r2SCAN+SOC predicts that a (110)-oriented Mg2Hf2Ti surface [I4/mmm] (8.5 Å slab) has a work function Φ of 3.8 eV.
rev-vdW-DF2 predicts that Hf3Zr3S2Se10 [Cm] has a direction-averaged hole mass m_h (harmonic mean) of 0.299 m0 and an alloy formation enthalpy from the P31m parent compounds Zr3SSe5 and Hf3SSe5 of 0.586 meV per atom.
DD-RSH-CAM gives MgInAlO4 [Cm] a calculated largest energy gap near the Fermi level of 5.848 eV and a calculated ε(lowest unoccupied) − ε(highest occupied) of 5.848 eV.
rev-vdW-DF2 predicts that neutral V_Ru in LaYRu4 [F-43m] (pure-element reservoirs, 24-atom supercell) (remark: doubtful: it includes the strain energy of another functional's geometry) has a formation energy E_f of 1.3 eV.
DFT-r2SCAN gives Sn substituting for Ge in Zr3Nb2Ge3 [P63/mcm] (1 in 12) a lattice constant a of 7.967 Å, a cell length c of 5.463 Å, an average of the 11 shortest interatomic distances from the doping site of 2.951 Å and a relative variation of the volume per atom of 1.234 %.
DFT-r2SCAN predicts that neutral V_Ag in YAg4Al8 [C2/m] (calculated in a cell of 26 atoms) has a maximum host-atom displacement Δr_max of 0.169 Å.
HISS+SOC predicts that MgRhPdZn [F-43m] has an electronic density of states near the Fermi level (within about 0.2 eV) of 0.183 states/eV per atom and an avg. Fermi velocity v_F of 9.804 10⁵ m/s.
DFT-HSE06 predicts that a (11-20)-oriented FeIr2 surface [P-3m1] (6.7 Å slab) has a work function Φ of 4.3 eV.
HISS gives neutral V_Cu in Ti6CuZn [P4/mmm] (calculated in a cell of 32 atoms) (remark: doubtful: the average over energy may be far from the value at the Fermi level itself, and can even change the other way) an electronic density of states near the Fermi level (within about 0.4 eV) of 0.868 states/eV per atom.
MACE-MPA-0 (machine-learned potential) gives neutral H_i in SnGe6 [R-3m] (Ge-rich environment, 42 atoms per supercell) a formation energy E_f of 0.9 eV.
PBEsol+D3(BJ) predicts that BeAg2GeS4 [I-4] (remark: doubtful: it includes the strain energy of another functional's geometry) has a ΔE_f of -0.5 eV per atom.
r2SCAN+SOC predicts that Sn substituting for Si (next to 10 Mo) in WMo9Ge4Si2 [P1] (1 in 4) has an electronic density of states near the Fermi level (within about 0.4 eV) of 0.615 states/eV per atom.
r2SCAN+D3(BJ) predicts that an isolated sheet of TiSn2S6 [R-3] (1-layer slab) has an EA of 6.2 eV.
DFT-HSE06 gives YScCr2O8 [I-4m2] (remark: doubtful: it includes the strain energy of another functional's geometry) a ΔE_f of -2.5 eV per atom.
DFT-r2SCAN gives a (100)-oriented Zr2Ti2BiSb surface [I4mm] (6.0 Å slab) a calculated energy band gap of 0.0 eV.
DFT-HSE06 gives a (11-20)-oriented HgIn4P4S surface [R3m] (4.2 Å slab) an EA of 3.4 eV.